According to SevenNet-0 (machine-learned potential), rhombohedral Cr$_{2}$Te$_{3}$ (space group R-3) has a VRH shear modulus G of 20.00 GPa, a modulus of elasticity (Hill average) of 50.86 GPa, a C$_{11}$ of 62.50 GPa, a C$_{12}$ of 24.27 GPa, a C$_{13}$ of 26.66 GPa and a C$_{33}$ of 53.93 GPa.
At the HSE06 hybrid DFT level, orthorhombic PbZrO$_{3}$ (space group Amm2) (ε_[001] = -1.5%, uniaxial) shows an electron effective mass m* of 0.34 m_0.
At the HSE06 hybrid DFT level, monoclinic In$_{2}$Ga$_{2}$Al$_{2}$PN$_{5}$ (space group C2) shows a calculated band-gap energy of 1.20 eV.
According to HSE06 hybrid DFT, cubic GaGeBi$_{2}$ (space group Fm-3m) (remark: doubtful) has a density of electronic states g(E) within roughly 0.2 eV on either side of the Fermi level of 0.560 states/eV per atom and an average v$_{F}$ of 11.28 10⁵ m/s.
At the r2SCAN meta-GGA level, hexagonal TiMoN$_{2}$ (space group P6$_{3}$/mmc) shows a V/N of 9.9 Å³ per atom.
At the vdW-DF-cx level, monoclinic C$_{18}$H$_{10}$Cl$_{2}$N$_{2}$O$_{4}$ (space group P2$_{1}$/c) (under 3 GPa) shows a calculated band-gap energy of 0.00 eV.
At the PET-OMat-S (machine-learned potential) level, tetragonal Fe$_{2}$Ir$_{5}$Ni$_{2}$Si (space group P4/mmm) shows a formation enthalpy of -0.09 eV/atom.
According to PBEsol+DMFT, MgCdCoAs2O8 (space group P1) (-0.8% biaxial strain in the (001) plane) has a calculated band-gap energy of 2.69 eV.
According to PET-OMat-S (machine-learned potential), cubic NiAgAl$_{2}$ (space group Fm-3m) has a formation enthalpy of -0.26 eV/atom.
According to r2SCAN meta-GGA, MnRh5Ga6 (space group Immm) has a V/N of 13.3 Å³ per atom.
According to SevenNet-l3i5 (machine-learned potential), monoclinic ordered Rb$_{0.5}$Na$_{0.5}$PbSb$_{0.25}$As$_{0.75}$ (space group Cm) (under biaxial strain of +2% in the (001) plane) has a V/N of 35.7 Å³ per atom.
According to r2SCAN meta-GGA, monoclinic K$_{2}$NiPbO$_{4}$ (space group P2/m) (antiferromagnetic order between adjacent (001) planes) has a V/N of 14.0 Å³ per atom.